Simulation summary

formula	case	functional	longitudinal wave velocity along the c axis at constant electric displacement [km/s]
wurtzite Al₀.₆₇Sc₀.₃₃N co-doped with Zn (2.08% of cation sites) and Si (2.08% of cation sites)	fully relaxed, single Al₃₀Sc₁₆SiZnN₄₈ SQS	DFT-HSE06	8.77
Al₀.₇₅Sc₀.₂₅N (wurtzite, anion-site occupancy: C 4.17%, O 4.17%)	fully relaxed, single Al₃₆Sc₁₂C₂N₄₄O₂ SQS	DFT (LDA)	8.96